DFT results

With LAK ΔSCF on r2SCAN geometries, we obtain for an In atom (with a share of the trapped electrons; neighbours O at 2.17, 2.20, 2.26 and 2.28 Å; nearest metal In at 3.18 Å; 5.02 Å from the defect) at interstitial H (charge -1; as a hydroxyl; nearest metals Zn at 2.5 Å, In at 2.7 Å, In at 2.7 Å, In at 2.9 Å and Ga at 3.1 Å) in amorphous multicomponent oxide with In, Ga and Zn cations in a mole ratio of 4:2:3 (remark: not checked against measurements; a learned potential made the glass; it may ionize in a larger cell; metals trap two of the electrons, and in HSE06 such forms are almost never as stable as charge +1; without the cell's charged background, about 0.2 eV higher per unit of positive charge) an In 3d BE shift vs. mean In BE of the defect-free film of -0.37 eV.